r2SCAN predicts that Y2SiP [Cmcm] has a real relative permittivity (n² − k²) at 633 nm of 5.3 and an imaginary permittivity ε″ at 633 nm of 11.

r2SCAN predicts that La3P4Ru4 [Immm, no. 71] has a real relative permittivity (n² − k²) at 633 nm of 3.4 and an imaginary permittivity ε″ at 633 nm of 19.